{"compound": "cubic perovskite CsPbI3", "method": "LDA", "harmonic average of the effective mass of holes over crystal directions [m₀]": 0.083}
{"compound": "MnNi3Co2", "space_group": "Amm2", "method": "MEAM (force field)", "bulk modulus K [GPa]": 188}